hexagonal rubidium iodide (P6₃/mmc, no. 194), under a pressure of 1 GPa, initially wurtzite-type
functional: PBE
enthalpy difference with respect to the P63/mmc structure: 89.64 meV atom⁻¹